thermal ALD of CoSi2 on Si-terminated CoSi2(111) from Co(Me-amd)2, then SiHCl3, then H2, doses: 10 Pa for 2 s then 100 Pa for 10 s then 100 Pa for 10 s, with 5 s purges, Me-amd: N,N'-dimethylacetamidinate by a mean-field microkinetic model on rev-vdW-DF2 (worse than guessing on published processes) (remark: this model missed its lab check; growth from the precursor alone may be false; the precursor already loosens a ligand as it lands; the model has no sink for the precursor's carbon, so any that stays limits growth; saturation is unsure, as dense layers rebuild the surface; unlimited, CVD-like growth from an endless supply of gas, off the film's composition, with solid C favoured) => net Co deposition per ALD cycle at 300 °C 5.1 atoms/nm², net Si deposition per ALD cycle at 300 °C 3.0 atoms/nm², net Co deposition per ALD cycle at 400 °C 82 atoms/nm², net Si deposition per ALD cycle at 400 °C 2.9 atoms/nm²
thermal-mode ALD of CoSi, step 1 Co(CH$_{2}$CHCH$_{2}$)(CO)$_{3}$, step 2 Si$_{2}$H$_{6}$, on the CoSi(100) growth surface with both Co and Si in the terminating layer, doses: 10 Pa for 2 s then 100 Pa for 10 s, with 5 s purges by a mean-field microkinetic model on rev-vdW-DF2 (worse than guessing on published processes) (remark: this model missed its lab check; growth from the precursor alone may be false; the model has no sink for the precursor's carbon, so any that stays limits growth; no growth of CoSi, with solid SiC favoured; that may be false, as this functional puts deposition too far uphill) => net Co deposition per ALD cycle at 200 °C 0.13 atoms/nm², net Si deposition per ALD cycle at 200 °C 0.26 atoms/nm²